Computed values

tetragonal Sr5Br8Cl2 (space group #85) by r2SCAN+rVV10 -> Pugh's ductility index (B/G) 1.96, compressional wave velocity 3.54 km/s, S-wave velocity VS 1.95 km/s, average acoustic velocity 2.18 km/s, θD 208 K, κph,min 0.43 W/mK
tetragonal TaNi12Si3 (space group #123) by r²SCAN -> Fermi-level density of states 0.21 per eV per atom